Calculated properties

At the DFT (PBE) level, TaSi$_3$C$_4$ in P3m1 shows a density of states within about 0.4 eV of the Fermi level of 0.151 states/eV per atom.
At the DFT (PBEsol) level, willemite-II silicon nitride in I$\bar{4}$3d (+1.5% axial strain along [111] at fixed cross-section) shows a mean distance to the nearest neighbour of 1.752 Å, a shortest distance from N to its first shell of neighbours of 1.751 Å and a longest distance from N to its first shell of neighbours of 1.761 Å.
At the PET-OMat-S (machine-learned potential) level, HfNbTi$_2$O$_8$ in Cmm2 shows a volume of 11.6 Å³/atom.
At the PET-OMat-S (machine-learned potential) level, PtNiGe in Pm (-1.6% biaxial strain in the (010) plane) shows a volume of 14.3 Å³/atom.